Calculated properties

Formula; Case; Method; Remark; Thermochemical threshold at 0 K [eV]
process PbO(g) + e⁻ → Pb(g) + O⁺(g) + 2e⁻; -; ωB97M-V//ωB97X-D3(BJ); "not checked against measurements; an atom's spin-orbit lowering may be too small"; 17.66
gas-phase DI process e⁻ + VO2(OH) → 2e⁻ + VO2⁺ + OH; -; B2GP-PLYP-D3(BJ)//ωB97X-D3(BJ); not checked against measurements; 12.82
gas-phase ion-pair formation e⁻ + CH2C≡CH → CHCCH⁺ + H⁻ + e⁻; parent molecule: propargyl radical; B2GP-PLYP-D3(BJ)//ωB97X-D3(BJ); not checked against measurements; 12.46
H atom loss on electron ionization of gaseous SiH(CF3) leaving a rearranged Si(CF3)⁺ cation and 2 free electrons; -; B2GP-PLYP-D3(BJ)//ωB97X-D3(BJ); not checked against measurements; 9.72
the gas-phase dissociative ionization e⁻ + Ga(EtCp)Me → Ga(EtCp)⁺ + CH3 + 2 e⁻; -; B2GP-PLYP-D3(BJ)//ωB97X-D3(BJ); not checked against measurements; 8.09
gas-phase dissociative electron attachment e⁻ + Nb(NtBu)F2 → NbF2 + NtBu⁻; -; B2GP-PLYP-D3(BJ)//ωB97X-D3(BJ); not checked against measurements; 5.24
the gas-phase dissociative ionization e⁻ + SiOF(OH) → SiO(OH)⁺ + F + 2 e⁻; -; PBE0-D3(BJ)//ωB97X-D3(BJ); not checked against measurements; 15.36
gas-phase dissociative electron attachment e⁻ + CuCl(CNMe) → Cu(CNMe) + Cl⁻; CNMe: methyl isocyanide; PBE0-D3(BJ)//ωB97X-D3(BJ); not checked against measurements; 1.67
PF3⁻ formation from Ni(PF3)2 by gas-phase DEA with loss of neutral Ni(PF3); -; r²SCAN-D4//ωB97X-D3(BJ); not checked against measurements; 2.11
gas-phase ion-pair formation e⁻ + In(CH2SiMe3)Cl2 → InCl2⁻ + CH2SiMe3⁺ (rearranged) + e⁻; -; PBE0-D3(BJ)//ωB97X-D3(BJ); not checked against measurements; 5.84
electron ionization of gaseous Zr(SH)2 with neutral loss of Zr(SH) to leave SH⁺ and 2 free electrons; -; B2GP-PLYP-D3(BJ)//ωB97X-D3(BJ); "not checked against measurements; a ground state's spin is unsure"; 14.49
gas-phase ion-pair formation e⁻ + SiH2(OEt)2 → SiH2(OEt)⁻ + OEt⁺ (rearranged) + e⁻; -; r²SCAN-D4//ωB97X-D3(BJ); not checked against measurements; 9.93
the gas-phase dissociative electron attachment e⁻ + PH2(OMe) → PH2⁻ + OCH3; -; PBE0-D3(BJ)//ωB97X-D3(BJ); not checked against measurements; 2.02
gas-phase ion-pair formation e⁻ + GeF(dmamp) → GeF⁻ + dmamp⁺ (rearranged) + e⁻; dmamp: 1-dimethylamino-2-methyl-2-propoxo; r²SCAN-D4//ωB97X-D3(BJ); not checked against measurements; 8.35
gas-phase ion-pair formation e⁻ + CuCl(CNMe) → Cu(CNMe)⁺ + Cl⁻ + e⁻; CNMe: methyl isocyanide; ωB97M-V//ωB97X-D3(BJ); not checked against measurements; 7.02
electron-impact polar dissociation of CoF gas to F⁻ + Co⁺; -; ωB97M-V//ωB97X-D3(BJ); "not checked against measurements; a ground state's spin is unsure; spin-contaminated"; 8.78